- trigonal RaBaFe4O8 in P312, element: Fe: PBEsol+U+V (U and V by linear response) band gap by PBEsol+U+V 3.21 eV
- monoclinic CoFeVO5 in C2/c, element: Co: PBEsol+U+V (U and V by linear response) band gap by PBEsol+U+V 2.85 eV
- orthorhombic LiCoF4 in Pnc2, element: Co: PBEsol+U+V (U and V by linear response) band gap by PBEsol+U+V 3.32 eV
- tetragonal Sr2NbVO6 in I4/m, element: V: PBEsol+U+V (U and V by linear response) band gap by PBEsol+U+V 2.74 eV
- MnRuO4 in I41md, element: Mn: PBEsol+U+V (U and V by linear response) band gap by PBEsol+U+V 1.03 eV
- cubic RbPdCrF6 in F-43m, element: Pd: PBEsol+U+V (U and V by linear response) band gap by PBEsol+U+V 3.92 eV
- rhombohedral Sr2FeTiO6 in R-3m, element: Fe: PBEsol+U+V (U and V by linear response) band gap by PBEsol+U+V 0.84 eV
- orthorhombic LiNiWCl6 in P222_1, element: W: PBEsol+U+V (U and V by linear response) band gap by PBEsol+U+V 2.59 eV
- triclinic Mn2FeTaO6 in P1, element: Mn: PBEsol+U+V (U and V by linear response) band gap by PBEsol+U+V 2.36 eV
- tetragonal CsFeBr2F in I4/mmm, element: Fe: PBEsol+U+V (U and V by linear response) band gap by PBEsol+U+V 3.72 eV
- rhombohedral Bi2FeAlO6 in R3, element: Fe: PBEsol+U+V (U and V by linear response) band gap by PBEsol+U+V 2.79 eV
- rhombohedral FeScF6 in R-3, element: Fe: PBEsol+U+V (U and V by linear response) band gap by PBEsol+U+V 4.60 eV
- orthorhombic Ba2La2Cu2ZnSiO10 in Fmm2, element: Cu: PBEsol+U+V (U and V by linear response) band gap by PBEsol+U+V 2.09 eV
- monoclinic CoF4 in P2_1/c, element: Co: PBEsol+U+V (U and V by linear response) band gap by PBEsol+U+V 1.53 eV
- spinel Co2SiO4, element: Co: PBEsol+U+V (U and V by linear response) band gap by PBEsol+U+V 3.29 eV
- Cs2NaFeF6 in Fm-3m: PBEsol+U+V (U and V by linear response) band gap by PBEsol+U+V 4.30 eV
- rhombohedral Ra2MnCl6 in R-3, element: Mn: PBEsol+U+V (U and V by linear response) band gap by PBEsol+U+V 3.72 eV
- triclinic CoZrF6 in P-1: PBEsol+U+V (U and V by linear response) band gap by PBEsol+U+V 6.86 eV
- triclinic Li3V2O5 in P-1, element: V: PBEsol+U+V (U and V by linear response) band gap by PBEsol+U+V 2.60 eV
- monoclinic RbAgMn3Se4 in P2, element: Mn: PBEsol+U+V (U and V by linear response) band gap by PBEsol+U+V 1.74 eV
- hollandite-type MnO2, element: Mn: PBEsol+U+V (U and V by linear response) band gap by PBEsol+U+V 2.25 eV; vs observed: band gap = 1.3 eV (α)
- monoclinic Mn2Fe3VO8 in C2/m, element: Mn: PBEsol+U+V (U and V by linear response) band gap by PBEsol+U+V 1.95 eV
- hexagonal NiCN2 in P6_3/mmc, element: Ni: PBEsol+U+V (U and V by linear response) band gap by PBEsol+U+V 2.64 eV
- CaFe2F6 in P-31m: PBEsol+U+V (U and V by linear response) band gap by PBEsol+U+V 4.14 eV
- triclinic CuMnO3 in P-1, element: Mn: PBEsol+U+V (U and V by linear response) band gap by PBEsol+U+V 1.52 eV
- Cs2Co2O5 in C2/c, element: Co: PBEsol+U+V (U and V by linear response) band gap by PBEsol+U+V 2.60 eV
- orthorhombic MoIBr2 in Cmcm, element: Mo: PBEsol+U+V (U and V by linear response) band gap by PBEsol+U+V 2.26 eV
- monoclinic Li3FeIn2O6 in C2/m: PBEsol+U+V (U and V by linear response) band gap by PBEsol+U+V 2.43 eV